DFT results

formula  space group  system  theory  remark  result
CrTaN2  #187  -  GGA-PBEsol  -  V/N 9 Å³/atom
GeSi2  P3m1  Al substituting for Ge (site 2 of 2), 1 in 8  GGA-PBE  doubtful  net spin magnetic moment per cell 0.196 Bohr magnetons; largest local magnetic moment (spin contribution) 0.012 Bohr magnetons
MnMgN2  #122  (110) face, 9.6 Å film  GGA-PBEsol  doubtful  surface energy per unit area 1.5 J/m2
MoWTa  #42  (100) face, 4.8 Å film  GGA-PBEsol  -  mean nearest-neighbour distance 2.530 Å; z_max − z_min of the slab's atomic positions 3.001 Å; minimum interatomic distance 2.479 Å
HgSiN2  #160  Si-site In (In_{Si}), 1 in 7  SCAN  doubtful: the average over energy may be far from the value at the Fermi level itself, and can even change the other way  density of electronic states g(E) within roughly 0.4 eV on either side of the Fermi level 0.192 states/eV per atom
Al2PSb  P-4m2  -  GGA-PBE  -  a-axis length 4.137 Å; c lattice constant 5.875 Å
ordered In0.75Ga0.25P  #38  Ga-site Pb (Pb_{Ga}), under -0.75% of biaxial strain in the (001) plane, 1 in 4  GGA-PBEsol  -  a-axis length 4.048 Å; b 8.100 Å; c lattice constant 11.85 Å; average of the 4 shortest interatomic distances from the doping site 2.694 Å; relative change in mean atomic volume 1.832 %
ordered Ge0.875Si0.125  #156  neutral interstitial F (F_{i}), 32-atom cell, Si-rich  TPSS  doubtful: it includes the strain energy of another functional's geometry  E_form -2.1 eV
gamma-FeTiH2  #65  Fe-site Al (Al_{Fe}), 25% Al  GGA-PBEsol  -  density of electronic states g(E) within roughly 0.4 eV on either side of the Fermi level 0.553 states/eV per atom; spin polarization ratio near the Fermi energy 0.55 %; net spin magnetic moment per cell 0.629 Bohr magnetons; largest local magnetic moment (spin contribution) 1.016 Bohr magnetons
Al7Cu  #12  neutral vacant Al site (Va_{Al}) (site 4 of 4), 32-atom cell  optB88-vdW  -  density of electronic states g(E) within roughly 0.4 eV on either side of the Fermi level 0.369 states/eV per atom
IrZr2  #140  Ir-site Ag (Ag_{Ir}), 1 in 8  r²SCAN  -  substitution energy 2.5 eV
alpha-silicon nitride  #159  N-site O (O_{N}) (site 2 of 4), 1 in 16  GGA-PBE  -  substitution energy 1.2 eV
LuH2  I4/mmm  neutral H interstitial, under -2% of biaxial strain in the (001) plane, 24-atom cell  GGA-PBEsol  -  maximum host-atom displacement 0.046 Å
Hf4C3N  R-3m  (11-20) surface, 8.2 Å film  LDA  -  density of electronic states g(E) within roughly 0.2 eV on either side of the Fermi level 0.291 states/eV per atom
Hg  Im-3m  -  r2SCAN+D3(BJ)  -  density of electronic states g(E) within roughly 0.2 eV on either side of the Fermi level 0.191 states/eV per atom; ⟨vF⟩ 10.02 10⁵ m/s
Pd4Y3  #148  Pd-site Ni (Ni_{Pd}) (site 2 of 3), 1 in 16  r²SCAN  -  substitution energy 1.3 eV
manganese thiochromite  #227  neutral vacant Cr site (Va_{Cr}), 28-atom cell  SCAN  -  net spin magnetic moment per cell 4 Bohr magnetons; largest local magnetic moment (spin contribution) 4.015 Bohr magnetons
SnTi4GeO12  #21  -  rigid-ion Morse (force field)  -  maximum phonon frequency at Γ (simulation cell) 993.6 cm-1
dimanganese arsenide  -  (100) thin film, about 7 Å thick  GGA-PBEsol  -  density of electronic states g(E) within roughly 0.2 eV on either side of the Fermi level 0.732 states/eV per atom; spin polarization ratio near the Fermi energy -2.55 %; largest local magnetic moment (spin contribution) 2.991 Bohr magnetons
Sn  Fm-3m  (111) surface, 8.2 Å film  GGA-PBEsol  -  mean nearest-neighbour distance 3.156 Å; z_max − z_min of the slab's atomic positions 4.994 Å; minimum interatomic distance 3.156 Å
HgCdBeSe3  #156  (11-20) face, 6.1 Å film  LDA  -  conduction band minimum below the vacuum level 4.5 eV
Heusler InAg2Li  -  Ag-site Mg (Mg_{Ag}), 1 in 16  r2SCAN+D3(BJ)  -  density of electronic states g(E) within roughly 0.4 eV on either side of the Fermi level 0.280 states/eV per atom
HfZrS4  C2/m  sheet, 3 layers  HSE06@PBE  -  calculated minimum direct energy gap 1.963 eV
VNbTa2O10  #6  O-site N (N_{O}) (site 9 of 10), 5% N  GGA-PBEsol  -  calculated largest gap near EF 0.897 eV; calculated HOMO-LUMO gap 0.897 eV